hydrogenated amorphous silicon carbonitride (SiCN:H) with 39% H (modelled as Si36N22C28H54), reaction Si-CH3 + HCl → Si-Cl + CH4 of one molecule with one Si-CH3 bond, at one 1.87 Å bond picked for a low transition state and for a low product, with the attacked Si bonded to 2 N and 2 C, and the leaving C to 3 H and 1 Si at angles of 110°, 111° and 113° to the bond | rev-vdW-DF2 on r2SCAN+rVV10 geometries (remark: not checked against measurements; the glass is a bond-switching model) | ΔE(free molecule + empty glass → pre-reaction complex): 0.08 eV
borophosphosilicate glass (Si₂₈B₆P₄O₇₅, B:P:Si = 3:2:14), reaction P-O + HF → P-F + H-O of one molecule with one P-O bond, at a representative 1.56 Å P–O bond, attacked P coordinated by 4 O, leaving O by 1 P and 1 Si, P–O–Si angle 151° | r2SCAN+rVV10 (remark: not checked against measurements; the glass is a bond-switching model) | ΔE(free molecule + empty glass → pre-reaction complex): -0.58 eV
glassy SiO₂, reaction Si-O + HBr → Si-Br + H-O of one molecule with one Si-O bond, one scissile bond of 1.64 Å selected for a low-lying transition state, with 4 O around the target Si and 2 Si around the leaving O, whose other bond is at 128° to it | rev-vdW-DF2 on r2SCAN+rVV10 geometries (remark: not checked against measurements; a learned potential made the glass) | ΔE(free molecule + empty glass → pre-reaction complex): -0.25 eV
amorphous MgSiO3, reaction Mg-O + H2O → Mg-OH + H-O of one molecule with one Mg-O bond, at one 3.04 Å bond picked as typical, with the attacked Mg bonded to 5 O, and the leaving O to 2 Si at angles of 77° and 149° to the bond | rev-vdW-DF2 on r2SCAN+rVV10 geometries (remark: not checked against measurements; a learned potential made the glass; other bonds change too; the search is unsure in glasses with a metal; counted from a lower form of the glass) | ΔE(free molecule + empty glass → pre-reaction complex): -0.76 eV
amorphous SiOCN (hydrogen content 11 at.%, cell composition Si₄₀O₄₀N₁₈C₁₀H₁₄), reaction Si-O + H2 → Si-H + H-O of one molecule with one Si-O bond, one bond selected for low ETS, r = 1.67 Å, θ(Si–O–Si) = 158°, nearest neighbors of attacked Si: 3 O and 1 C, of leaving O: 2 Si | r2SCAN+rVV10 (remark: not checked against measurements; the glass is a bond-switching model) | ΔE(free molecule + empty glass → pre-reaction complex): -0.13 eV
hydrogenated amorphous silicon carbide (a-SiC:H, 42 at.% H, Si₄₀C₄₄H₆₀ cell), reaction Si-CH3 + NH3 → Si-NH2 + CH4 of one molecule with one Si-CH3 bond, attack at Si in 4-fold C coordination, breaking a typical 1.89 Å bond to C, which has 3 H and 1 Si nearest neighbors and bond angles of 104°, 109° and 122° with that bond | r2SCAN+rVV10 (remark: not checked against measurements; the glass is a bond-switching model) | ΔE(free molecule + empty glass → pre-reaction complex): -0.37 eV
BSG (Si₃₀B₈O₇₂, B:Si = 4:15), reaction Si-O + H2O → Si-OH + H-O of one molecule with one Si-O bond, at a typical Si–O–Si linkage of 136°, breaking bond 1.62 Å, target Si bonded to 4 O, leaving O to 2 Si | r2SCAN on r2SCAN+rVV10 geometries (remark: not checked against measurements; the glass is a bond-switching model) | ΔE(free molecule + empty glass → pre-reaction complex): 0.11 eV
amorphous SiO₂ with one OH group per six Si atoms (Si₃₆O₇₅H₆ model), reaction Si-OH + HCl → Si-Cl + H2O of one molecule with one Si-OH bond, for a representative 1.62 Å bond between the Si under attack (bound to 4 O) and the leaving-group O (bound to 1 H and 1 Si, bond angle 115°) | rev-vdW-DF2 on r2SCAN+rVV10 geometries (remark: not checked against measurements; the glass is a bond-switching model) | ΔE(free molecule + empty glass → pre-reaction complex): -0.13 eV
hydrogenated silicon-rich silicon nitride (SRN, a-SiN:H, H atomic fraction 13%) represented by Si₅₂N₅₆H₁₆, reaction Si-N + HF → Si-F + H-N of one molecule with one Si-N bond, at one 1.79 Å bond picked for a low product, with the attacked Si bonded to 3 N and 1 Si, and the leaving N to 3 Si at angles of 111° and 128° to the bond | r2SCAN+rVV10 (remark: not checked against measurements; the glass is a bond-switching model) | ΔE(free molecule + empty glass → pre-reaction complex): -0.31 eV
glassy TiO₂, reaction Ti-O + HF → Ti-F + H-O of one molecule with one Ti-O bond, one bond chosen for a low-lying TS, d(Ti–O) = 1.88 Å, ∠Ti–O–Ti = 94° and 131° from this bond, 6 O on the attacked Ti, 3 Ti on the leaving O | r2SCAN+rVV10 (remark: not checked against measurements; a learned potential made the glass; the search is unsure in glasses with a metal) | ΔE(free molecule + empty glass → pre-reaction complex): -0.40 eV
amorphous Si4O5N2, reaction Si-N + NH3 → Si-NH2 + H-N of one molecule with one Si-N bond, at one 1.71 Å bond picked as typical, with the attacked Si bonded to 4 N, and the leaving N to 3 Si at angles of 113° and 129° to the bond | r2SCAN on r2SCAN+rVV10 geometries (remark: not checked against measurements; a learned potential made the glass; other bonds change too) | ΔE(free molecule + empty glass → pre-reaction complex): 1.14 eV
amorphous SiBCN with 8% H (modelled as Si28B24N54C8H10), reaction B-N + HF → B-F + H-N of one molecule with one B-N bond, at one 1.43 Å bond picked as typical, with the attacked B bonded to 3 N, and the leaving N to 3 B at angles of 111° and 123° to the bond | rev-vdW-DF2 on r2SCAN+rVV10 geometries (remark: not checked against measurements; the glass is a bond-switching model; this glass's gap and easiest reactions may be those of defects) | ΔE(free molecule + empty glass → pre-reaction complex): -0.80 eV
hydrogenated amorphous silicon, with 10% H (modelled as H12Si108), reaction Si-Si + H2 → Si-H + H-Si of one molecule with one Si-Si bond, at one 2.44 Å bond picked as typical, with the attacked Si bonded to 4 Si, and the leaving Si to 4 Si at angles of 99°, 107° and 132° to the bond | PBE0-D3(BJ) on r2SCAN+rVV10 geometries (remark: not checked against measurements; a learned potential made the glass; some cells of the glass have a lower form) | ΔE(free molecule + empty glass → pre-reaction complex): 0.09 eV
silicon oxycarbide (amorphous, 9 at% C, 0 at% H, model formula Si₄₂C₁₀O₆₄), reaction Si-C + NH3 → Si-NH2 + H-C of one molecule with one Si-C bond, scission of one typical 1.89 Å bond, first shell of attacked Si: 3 O + 1 C, of departing C: 4 Si, Si–C–Si angles involving this bond 107°, 114° and 117° | rev-vdW-DF2 on r2SCAN+rVV10 geometries (remark: not checked against measurements; the glass is a bond-switching model; other bonds change too) | ΔE(free molecule + empty glass → pre-reaction complex): 0.09 eV
glassy Y₂Si₂O₇, reaction Si-O + H2O → Si-OH + H-O of one molecule with one Si-O bond, at one typical 1.66 Å bond of the attacked SiO4 unit, leaving O shared by 1 Si and 2 Y, its other bonds at 99° and 126° to this one | PBE0-D3(BJ) on r2SCAN+rVV10 geometries (remark: not checked against measurements; a learned potential made the glass; other bonds change too; the search is unsure in glasses with a metal) | ΔE(free molecule + empty glass → pre-reaction complex): 0.70 eV
methylated silica glass (SiCOH) with three Si atoms for every two methyl groups (simulation cell Si₂₇C₁₈O₄₅H₅₄), reaction Si-O + NH3 → Si-NH2 + H-O of one molecule with one Si-O bond, at a typical Si–O–Si linkage of 145°, breaking bond 1.61 Å, target Si bonded to 4 O, leaving O to 2 Si | r2SCAN on r2SCAN+rVV10 geometries (remark: not checked against measurements; the glass is a bond-switching model) | ΔE(free molecule + empty glass → pre-reaction complex): -0.19 eV